{"formula": "PdCoGe", "sg": "P-62m", "case": "Mn substituting for Co, 1 in 9", "xc": "DFT-HSE06", "remark": "not the ground state; doubtful: it relaxed to a cell whose proportions differ from the given one's by over 8%", "electronic density of states near the Fermi level (within about 0.4 eV) [states/eV per atom]": 0.250, "DOS spin polarization near EF [%]": -1.57, "total magnetization of the cell [μ_B]": 18.12, "largest local spin magnetic moment μ_spin [μ_B]": 4.035}
{"formula": "TiNbO4", "sg": "Cm, no. 8", "case": "nitrogen at the oxygen position (N_O) (site 7 of 9), N doping level: 8.33%", "xc": "r2SCAN+SOC", "remark": "doubtful: the result may have an error that comes from the set-up or the analysis", "electronic density of states near the Fermi level (within about 0.4 eV) [states/eV per atom]": 0.487}
{"formula": "Ba3Ta4O12", "sg": "Im-3m, no. 229", "xc": "HISS", "electronic density of states near the Fermi level (within about 0.4 eV) [states/eV per atom]": 0.139}
{"formula": "TaNb2WSe8", "sg": "Imm2, no. 44", "case": "neutral tungsten antisite on the niobium site (W_Nb), calculated in a cell of 24 atoms", "xc": "GAM", "remark": "doubtful: the cell's symmetry or starting geometry may have kept it from a lower structure", "electronic density of states near the Fermi level (within about 0.4 eV) [states/eV per atom]": 0.540}
{"formula": "SrCa2YPd", "sg": "P4/mmm", "xc": "DFT-PBEsol", "electronic density of states near the Fermi level (within about 0.4 eV) [states/eV per atom]": 0.894}
{"formula": "Sc2IrAg", "sg": "P4/mmm, no. 123", "case": "cobalt at the iridium position (Co_Ir), 1 out of 8", "xc": "DFT-r2SCAN", "electronic density of states near the Fermi level (within about 0.4 eV) [states/eV per atom]": 0.592}
{"formula": "Ca3MgN", "sg": "Pm-3m, no. 221", "case": "bismuth at the magnesium position (Bi_Mg), 1 out of 8", "xc": "r2SCAN+rVV10", "electronic density of states near the Fermi level (within about 0.4 eV) [states/eV per atom]": 0.623}
{"formula": "TiAuCu2", "sg": "Fm-3m, no. 225", "xc": "DFT-HSE06", "electronic density of states near the Fermi level (within about 0.4 eV) [states/eV per atom]": 0.478}